DFT results

Ge solute in (001)-oriented Si (+3.5% strain) in contact with As at Δμ = −0.38 eV by r²SCAN → surface energy 0.925 J/m², clearing potential -0.894 eV, mean surface stress 2.03 N/m, distance to a phase boundary 0.43 eV